Calculated properties

At the r²SCAN level, Zr₂RuCo [No. 166] (remark: not the ground state) shows a net magnetization of 0.00 μB per atom.
At the vdW-DF3-opt2 level, TaRuFeIn [No. 216] shows an elastic stiffness constant C44 of 110.5 GPa, a Poisson's ratio from the Hill-averaged bulk and shear moduli of 0.298, a polycrystalline longitudinal sound velocity of 5.379 km/s, a transverse sound velocity vt of the polycrystalline aggregate of 2.886 km/s and a Debye temperature ΘD from the average sound velocity of 389.2 K.
At the r2SCAN+D3(BJ) level, C₅H₇N₁₁O₆ [No. 2] (at 1 GPa) (remark: doubtful) shows an electron effective mass of 4.82 m0.
According to PBEsol, Y₃PtLi₂ [No. 164] has a density of electronic states g(E) within roughly 0.2 eV on either side of the Fermi level of 0.625 states/eV per atom.
At the r²SCAN level, Sc2OS2 [P4/nmm] (+2.4% biaxial strain in the (001) plane) shows a length of lattice vector a of 3.717 Å, a lattice parameter c of 12.91 Å, a ρ of 3.165 g/cm^3, a mean nearest-neighbour distance of 2.310 Å, a minimum first-shell coordination distance d_min of S of 2.342 Å and a longest S bond length in the first coordination shell of 2.772 Å.
According to r²SCAN, AgHg₂InSe₂S₂ [No. 1] has a formation enthalpy of -0.38 eV/atom.
At the DD-PBE0 level, SiN2 [Pa-3] shows a theoretical min. direct gap of 7.566 eV.
According to HSE06, anti-K2NiF4-type Ca₄Bi₂O has a theoretical min. direct gap of 1.789 eV.